transition-state theory on HSE06-D3(BJ)//r2SCAN+rVV10 run on amino-functionalized HfO2(001) (monoclinic phase, μ-NH2 coverage 3.8/nm², μ-OH coverage 3.8/nm²), MoO2Cl2 adsorbed on a full inhibitor layer of aniline (bound by aniline + NH2* → C6H6N* + NH3; 3.8 per nm²), less one molecule per cell,, 1.06 nm² cell, gas at 10 Pa (remark: not checked against measurements; the slab has a lower form; with estimated vibrations) finished: base-10 logarithm of the equilibrium fractional coverage of the intact adsorbate at 400 °C, without reactions = -2.1
rev-vdW-DF2//r2SCAN+rVV10 run on TiN(111) whose next N layer is entirely O, with one O in three carrying H, and with the surface product of O-H* + WCl5 → O-WCl4* + HCl, reaction WCl4* + H2 → WHCl3* + HCl, 0.93 nm² cell (remark: not checked against measurements; a lower path may exist; the precursor's own reaction is doubtful) finished: activation energy from the adsorbed state = 1.02 eV, ETS relative to the separated reactants = 1.09 eV